Computed values

formula & symmetry & case & method & remark & result \\
\hline
t-phase HfO$_{2}$ (P42/nmc) with 3.12% Ca (cation-site basis) and 1.56% compensating O vacancies (O-site basis) & - & Hf$_{31}$CaO$_{63}$ SQS supercell, one configuration, matched to the polar phase's (111) plane at +3% biaxial strain, own lowest-energy orientation & r2SCAN & the same calculation in r2SCAN+rVV10 missed its lab check; the tetragonal cell is distorted, and is tetragonal only on average & one third of the trace of the static dielectric tensor at fixed strain 26.1; clamped static out-of-plane κ for a fourfold axis about 55° to the film normal 22.8; smallest eigenvalue of the static ε$_{r}$ tensor at zero strain change 21.3; intermediate principal static dielectric constant (strain-clamped) 25.8; largest principal static dielectric constant at fixed strain 31.3 \\
θ-TaN & P-6m2 & Pd on Ta's site & PBEsol & a doubtful electronic state; not checked against measurements & ΔE$_{f}$ at a hydrostatic volume change ΔV/V$_{0}$ = -1.5% 29 meV; ΔE$_{f}$ at a hydrostatic volume change ΔV/V$_{0}$ = +1.5% -35 meV; change in defect formation energy at -2% biaxial strain in the (001) plane 188 meV; change in defect formation energy at +2% biaxial strain in the (001) plane -262 meV; change in defect formation energy at -1% strain under uniaxial stress along [100] 41 meV; change in defect formation energy at +1% strain under uniaxial stress along [100] -38 meV \\
Zr$_{5}$GeSb$_{3}$ & P6$_{3}$/mcm & geometry optimized at the r²SCAN level & LAK + Boltzmann transport with a constant mean free path & not checked against measurements & three-axis average of the transverse orbital MR at a field-mean free path product of 100 T nm 5.0 %; three-axis average of the transverse orbital MR at a field-mean free path product of 1000 T nm 92 %; longitudinal orbital MR ratio [ρ(B) − ρ(0)]/ρ(0) at Bℓ = 100 T nm, three-axis mean 2.7 %; longitudinal orbital MR ratio [ρ(B) − ρ(0)]/ρ(0) at Bℓ = 1000 T nm, three-axis mean 37 % \\
bare β-Si$_{3}$N$_{4}$ (0001) surface & - & C atom (bonded to O, and to N and Si of the surface) of intact adsorbed CO, adsorbed at an areal density of 0.67/nm² & HSE06 ΔSCF on r²SCAN+rVV10 geometries & its lab check passed, but had no case like this; the surface is metastable, as it has a lower form; less sure, as electrons probably drifted into a level that the hole pulls down & C 1s BE (vs. E$_{vac}$ of the adsorbate-free surface, one-point calibration to experiment) 293.38 eV \\